Simulation summary

formula; space group; system; method; remark; result
AlNb₆V; No. 200; Hf atom occupying a vanadium lattice site (Hf(V)), 1 of 4 replaced; DFT-PBEsol; -; near-Fermi-level density of states (DOS, window half-width ≈ 0.4 eV) 1.038 states/eV per atom
Nb₂TiZn₆(10-10) surface; No. 191; 12.6 Å thick layer; TM; -; calculated energy gap 0.0 eV
As₆MoTaW₂; No. 8; neutral W monovacancy (VW) (8-fold site), 30-atom supercell, elemental reference states; hybrid DFT (HSE06); doubtful: it includes the strain energy of another functional's geometry; formation energy 2.4 eV
In₂Se₆Ti₃; No. 12; -; GAM; -; near-Fermi-level density of states (DOS, window half-width ≈ 0.4 eV) 0.672 states/eV per atom
CHf₅N₄(100) surface; No. 12; 4.6 Å thick layer; DFT-PBEsol; -; γ_surf 3.0 J m-2
LaMnP₂Ru(100) surface; No. 119; 4.0 Å thick layer; hybrid DFT (HSE06); -; net magnetic moment μ 0.4 μB per atom
OSiTi₃; No. 63; Ge atom occupying a Si lattice site (GeSi), 1 of 6 replaced; hybrid DFT (HSE06); -; near-Fermi-level density of states (DOS, window half-width ≈ 0.4 eV) 0.305 states/eV per atom
K4Na2AsBi; P-6m2; Sn substituting for Bi, 1 in 4; hybrid DFT (HSE06); doubtful: the moment doesn't fit the electron count, so bands are partly filled on this k-mesh; "calculated E_LUMO − E_HOMO 0.000 eV; total spin moment ms of the cell 1.25 μ_B; largest single-site spin moment (m_max) 0.358 μ_B"
PRbZn(11-20) surface; No. 194; 8.1 Å thick layer; r2SCAN+D4; -; γ_surf 0.5 J m-2
AsGa₃InN₃(010) surface; No. 8; 5.2 Å thick layer; DFT (r2SCAN); -; EA 4.6 eV
Ni₂Ta₃(110) surface; No. 139; 4.5 Å thick layer; hybrid DFT (HSE06); -; calculated energy gap 0.0 eV
powellite (CaMoO₄); -; Al atom occupying a Mo lattice site (AlMo), 12.5% Al substitution; DFT-PBEsol; -; "total spin moment ms of the cell 3 μ_B; largest single-site spin moment (m_max) 0.539 μ_B"